Simulation summary

compound  theory  remark  thermodynamic energy threshold E_thr at 0 K [eV]
fragmentation of an isolated Ir(CO)(N2) molecule into Ir(CO)⁻ and N2 upon electron attachment  PBE0-D3(BJ)//ωB97X-D3(BJ)  not checked against measurements; includes a large, rough spin-orbit shift  0.03
gas-phase DEA channel In(SiH3)3 + e⁻ → In(SiH3)2 + SiH3⁻  CCSD(T)//ωB97X-D3(BJ)  not checked against measurements  1.22
gas-phase dissociative ionization e⁻ + Hf(iPr)Cl3 → Hf(iPr)Cl2 + Cl⁺ + 2 e⁻  PBE0-D3(BJ)//ωB97X-D3(BJ)  not checked against measurements  18.39
gas-phase dissociative electron attachment e⁻ + MgH(OEt) → MgH⁻ + OEt  PBE0-D3(BJ)//ωB97X-D3(BJ)  not checked against measurements; a structure keeps a stray imaginary mode  3.05